First-principles data

r²SCAN predicts that BaAt2·2H2O [C2/c] has a mean electron mass of 0.25 electron masses. r²SCAN+rVV10 predicts that C18H32N4O4 [P-1] has a mean electron mass of 13.00 electron masses. r²SCAN+rVV10 predicts that C6H9ClN2O6P2 [P-1] has a mean electron mass of 10.00 electron masses. r²SCAN+rVV10 gives PbAg4Cl6 [Cm] a mean electron mass of 0.41 electron masses. r²SCAN predicts that NbCs2F7 [C2/c] has a mean electron mass of 26.00 electron masses. r²SCAN+U predicts that KVH2P2O6 [Cmc2_1] has a mean electron mass of 4.20 electron masses. r²SCAN+U gives Mn3Fe2Sn(PO4)6 [P1] a mean electron mass of 5.60 electron masses. r²SCAN gives CoCa2LiH6 [Fm-3m] a mean electron mass of 5.10 electron masses.